Calculated properties

formula	case	method	remark	result
a parallel bilayer of WSi2N4 on MoSi2N4 in AbBcBbA AbBcBbA stacking	sites lettered from the bottom, anions in capitals, strained to a common lattice	HSE06-D3(BJ) on r²SCAN+rVV10 geometries	not checked against measurements	electrostatic potential step (vacuum above minus below) 0.6 mV
bilayer of PtSSe (S-Pt-Se from the bottom) on H-MoTe2 in AbA CbA stacking	stacking order: bottom → top, anions: uppercase, in-plane lattices: strained to match	rev-vdW-DF2	not checked against measurements	electrostatic potential step (vacuum above minus below) 206.7 mV; interlayer shear mode of rigid layers 19.4 cm-1; interlayer breathing mode of rigid layers 23.6 cm-1
a bilayer of H-WSTe (S-W-Te from the bottom) on WSe2 in AbA BaB stacking	sites lettered from the bottom, anions in capitals, strained to a common lattice	rev-vdW-DF2	not checked against measurements	electrostatic potential step (vacuum above minus below) 1350.1 mV; interlayer shear mode of rigid layers 14.5 cm-1; interlayer breathing mode of rigid layers 27.2 cm-1
an antiparallel bilayer of CdI2-type CaCl2 on InSe in AbbA AcB stacking	sites lettered from the bottom, anions in capitals, strained to a common lattice	optB86b-vdW	not checked against measurements	electrostatic potential step (vacuum above minus below) 80.6 mV
2L HfS2 with antiparallel AbC-AcB stacking order	P⊥ = 1 GPa, sites bottom → top, anions uppercase	optB86b-vdW	not checked against measurements	electrostatic potential step (vacuum above minus below) 49.9 mV; interlayer shear mode of rigid layers 16.2 cm-1; interlayer breathing mode of rigid layers 38.3 cm-1; mean electrostatic potential at the upper layer's atoms minus the lower's 39.3 mV
antiparallel bilayer of PtSe2 on SnS2 in AbC CbA stacking	stacking order: bottom → top, anions: uppercase, in-plane lattices: strained to match	rev-vdW-DF2	not checked against measurements	electrostatic potential step (vacuum above minus below) -10.1 mV
α-In2Se3 vdW bilayer stacked AbBcA BaCcB with fourfold coordination in the two outer cation planes	stacking listed bottom to top, anions in uppercase	rev-vdW-DF2 in Quantum ESPRESSO on VASP's geometries	not checked against measurements; a layer's own planes slip at some shifts, so it may keep its form only by symmetry	electrostatic potential step (vacuum above minus below) 31.2 mV
monolayer of SnSe2 stacked on an identically oriented ZrSe2 monolayer in the AbC BcA arrangement	stacking order: bottom → top, anions: uppercase, in-plane lattices: strained to match	HSE06-D3(BJ) on r²SCAN+rVV10 geometries	not checked against measurements	electrostatic potential step (vacuum above minus below) -61.9 mV
a parallel bilayer of WS2 in AbA BcB stacking	under a vertical pressure of 8 GPa, sites lettered from the bottom, anions in capitals	HSE06-D3(BJ) on r²SCAN+rVV10 geometries	not checked against measurements	electrostatic potential step (vacuum above minus below) -136.0 mV
a stack of MoSe2, MoSe2 and WSe2 (bottom to top) in AbA CaC AcA stacking	sites lettered from the bottom, anions in capitals, strained to a common lattice	HSE06-D3(BJ) on r²SCAN+rVV10 geometries	not checked against measurements	electrostatic potential step (vacuum above minus below) 75.4 mV; out-of-plane 2D polarization (positive upward) 0.668 pC/m
bilayer of WSSe (Se-W-S from the bottom) on MoSe2 in AbA AbA stacking	stacking order: bottom → top, anions: uppercase, in-plane lattices: strained to match	optB86b-vdW	not checked against measurements	electrostatic potential step (vacuum above minus below) -693.9 mV
a parallel bilayer of SnS2 on H-MoTe2 in AbA AbC stacking	sites lettered from the bottom, anions in capitals, strained to a common lattice	rev-vdW-DF2	not checked against measurements; rough, as the gap is nearly or fully closed	electrostatic potential step (vacuum above minus below) -214.8 mV
parallel bilayer of GaSe-type AlS on H-MoTe2 in AbA AbbA stacking	stacking order: bottom → top, anions: uppercase, in-plane lattices: strained to match	optB86b-vdW	not checked against measurements	electrostatic potential step (vacuum above minus below) 25.7 mV
parallel bilayer of Bi2Se3 on InSe in AbbA CaBcA stacking	stacking order: bottom → top, anions: uppercase, in-plane lattices: strained to match	rev-vdW-DF2	not checked against measurements	electrostatic potential step (vacuum above minus below) 1.4 mV; interlayer shear mode of rigid layers 12.4 cm-1; interlayer breathing mode of rigid layers 21.6 cm-1
bilayer of H-MoSTe (S-Mo-Te from the bottom) on WSe2 in AbA AcA stacking	stacking order: bottom → top, anions: uppercase, in-plane lattices: strained to match	rev-vdW-DF2	not checked against measurements	electrostatic potential step (vacuum above minus below) 1370.8 mV
a 5-layer stack of MoS2 in AbA BcB AbA BcB CbC stacking	sites lettered from the bottom, anions in capitals	HSE06-D3(BJ) on r²SCAN+rVV10 geometries	not checked against measurements	electrostatic potential step (vacuum above minus below) -51.0 mV; out-of-plane 2D polarization (positive upward) -0.452 pC/m
bilayer 3R-MoSe2 with stacking sequence AbA-BcB from bottom to top	stacking listed bottom to top, anions in uppercase	rev-vdW-DF2 in Quantum ESPRESSO on VASP's geometries	not checked against measurements	electrostatic potential step (vacuum above minus below) -51.7 mV
a parallel bilayer of GaSe in AbbA BccB stacking	sites lettered from the bottom, anions in capitals	HSE06-D3(BJ) on r²SCAN+rVV10 geometries	not checked against measurements	electrostatic potential step (vacuum above minus below) -15.7 mV
a bilayer of MoSSe (S-Mo-Se from the bottom) on MoSe2 in AbA CaC stacking	sites lettered from the bottom, anions in capitals, strained to a common lattice	HSE06-D3(BJ) on r²SCAN+rVV10 geometries	not checked against measurements	electrostatic potential step (vacuum above minus below) 759.3 mV
parallel bilayer of boron phosphide on WS2 midway between AbA Bc and AbA Ca stacking	stacking order: bottom → top, anions: uppercase, in-plane lattices: strained to match	rev-vdW-DF2	not checked against measurements	electrostatic potential step (vacuum above minus below) 166.8 mV
an antiparallel bilayer of SnS2 on GaSe midway between AbbA BaC and AbbA CbA stacking	sites lettered from the bottom, anions in capitals, strained to a common lattice	HSE06-D3(BJ) on r²SCAN+rVV10 geometries	not checked against measurements	electrostatic potential step (vacuum above minus below) -30.5 mV
5-layer stack of BN in Ab Bc Ab Ba Ab stacking	stacking listed bottom to top, anions in uppercase	HSE06-D3(BJ) on r²SCAN+rVV10 geometries	not checked against measurements	electrostatic potential step (vacuum above minus below) -5.2 mV; out-of-plane 2D polarization (positive upward) -0.046 pC/m
bilayer of α-In2Se3-type In2S3 (fourfold side down) in AbBcA BaAcB stacking	stacking listed bottom to top, anions in uppercase	rev-vdW-DF2	not checked against measurements; rough, as the gap is nearly or fully closed; a layer's own planes slip at some shifts, so it may keep its form only by symmetry	electrostatic potential step (vacuum above minus below) -2561.1 mV; interlayer shear mode of rigid layers 15.3 cm-1; interlayer breathing mode of rigid layers 26.4 cm-1
a parallel bilayer of WSe2 in AbA BcB stacking	at +4% biaxial strain, sites lettered from the bottom, anions in capitals	rev-vdW-DF2	not checked against measurements	electrostatic potential step (vacuum above minus below) -68.3 mV; interlayer shear mode of rigid layers 15.7 cm-1; interlayer breathing mode of rigid layers 26.2 cm-1; splitting of the top two valence bands at K 78 meV; mean electrostatic potential at the upper layer's atoms minus the lower's -67.6 mV